Calculated properties

PET-OMAD-S (machine-learned potential) run on NbTiAl10 (R-3) (remark: without LO-TO splitting) finished: highest Γ-point phonon frequency = 360 1/cm
PET-MAD-S 1.6 (machine-learned potential) run on SiWO4 (Cmmm) (remark: without LO-TO splitting) finished: highest Γ-point phonon frequency = 904 1/cm
PBE run on GeHfO4 (Cmmm), on the lattice of GeTiO4 (remark: without LO-TO splitting) finished: highest Γ-point phonon frequency = 888 1/cm
PBE run on WC-type niobium mononitride, -2.4% biaxial strain in the (10-10) plane (remark: without LO-TO splitting) finished: highest Γ-point phonon frequency = 575 1/cm